Computed values

compound  system  method  remark  initial-state Zn 1s core-level shift (CLS) from the mean Zn binding energy in the defect-free film [eV]  Zn 1s binding energy shift without final-state effects, relative to the same atom in the absence of the defect [eV]
amorphous In-Ga-Zn-O (In:Ga:Zn = 3:1:2)  Zn atom (bonded to 4 O; 3.67 Å from the defect) at interstitial H (charge -1; as a hydroxyl; nearest metals In at 2.6 Å, In at 2.7 Å, In at 3.0 Å, In at 3.0 Å and In at 3.1 Å)  r²SCAN  not checked against measurements; a learned potential made the glass; the structure isn't a minimum in HSE06; it may ionize in a larger cell; metals trap two of the electrons, and in HSE06 such forms are almost never as stable as charge +1; includes a lasting rearrangement of the glass; without the cell's charged background, about 0.2 eV higher per unit of positive charge; with the core hole its sign may differ  -0.08  -0.10